Computed values

tetragonal TaPt intermetallic (space group P4/mmm, No. 123) by r²SCAN (remark: without LO-TO splitting) → highest phonon wavenumber at q = 0 (without LO–TO splitting) 161 1/cm
trigonal mercury zinc selenide (HgZn$_{7}$Se$_{8}$) (space group P3m1, No. 156) by r²SCAN (remark: without LO-TO splitting) → highest phonon wavenumber at q = 0 (without LO–TO splitting) 244 1/cm
rhombohedral GeSb$_{2}$Se$_{2}$Te$_{2}$ (space group R$\bar{3}$m, No. 166), -2% (10$\bar{1}$0) biaxial strain by GGA-PBEsol (remark: without LO-TO splitting) → highest phonon wavenumber at q = 0 (without LO–TO splitting) 175 1/cm
monoclinic Mg$_{6}$Hf$_{2}$ZrIn$_{3}$ intermetallic (space group C2/m, No. 12), at 8 GPa by r²SCAN (remark: without LO-TO splitting) → highest phonon wavenumber at q = 0 (without LO–TO splitting) 330 1/cm
monoclinic La$_{6}$N$_{4}$TeS (space group C2/m, No. 12) by r²SCAN (remark: without LO-TO splitting) → highest phonon wavenumber at q = 0 (without LO–TO splitting) 368 1/cm
L12 Al$_{3}$Y by PET-MAD-S 1.6 (machine-learned potential) (remark: without LO-TO splitting) → highest phonon wavenumber at q = 0 (without LO–TO splitting) 289 1/cm
AgZn2GaSe4 (space group I-42m), -2.4% uniaxial strain along [110] by GGA-PBEsol (remark: without LO-TO splitting) → highest phonon wavenumber at q = 0 (without LO–TO splitting) 251 1/cm
cubic Rh$_{2}$ZnAl intermetallic (space group Fm$\bar{3}$m, No. 225), uniaxial strain ∥ [001]: +2% by GGA-PBEsol (remark: without LO-TO splitting) → highest phonon wavenumber at q = 0 (without LO–TO splitting) 302 1/cm
Pd2AuZn3 (space group P4/mmm), at 5 GPa by r²SCAN (remark: without LO-TO splitting) → highest phonon wavenumber at q = 0 (without LO–TO splitting) 212 1/cm
tetragonal Hf$_{2}$CO (space group I4$_{1}$/amd, No. 141) by SevenNet-l3i5 (machine-learned potential) (remark: without LO-TO splitting) → highest phonon wavenumber at q = 0 (without LO–TO splitting) 619 1/cm
cubic Sr$_{3}$NF$_{3}$ (space group Pm$\bar{3}$m, No. 221) by PET-OMAD-S (machine-learned potential) (remark: without LO-TO splitting) → highest phonon wavenumber at q = 0 (without LO–TO splitting) 310 1/cm
tetragonal Ba$_{2}$SbBr (space group P4/mmm, No. 123), with the lattice vectors of Sr$_{2}$SbBr by MACE-MPA-0 (machine-learned potential) (remark: without LO-TO splitting) → highest phonon wavenumber at q = 0 (without LO–TO splitting) 145 1/cm
cubic perovskite SrGeO$_{3}$, at 10 GPa by r²SCAN (remark: without LO-TO splitting) → highest phonon wavenumber at q = 0 (without LO–TO splitting) 690 1/cm
tetragonal Ge$_{5}$S$_{2}$Se$_{3}$ (space group I4/mmm, No. 139) by r²SCAN (remark: without LO-TO splitting) → highest phonon wavenumber at q = 0 (without LO–TO splitting) 226 1/cm
Ge3S5Se (space group Cm) by r2SCAN+D3(BJ) (remark: without LO-TO splitting) → highest phonon wavenumber at q = 0 (without LO–TO splitting) 389 1/cm
hexagonal zirconium niobium boride (Zr$_{2}$NbB$_{6}$) (space group P6/mmm, No. 191) by GGA-PBEsol (remark: without LO-TO splitting) → highest phonon wavenumber at q = 0 (without LO–TO splitting) 814 1/cm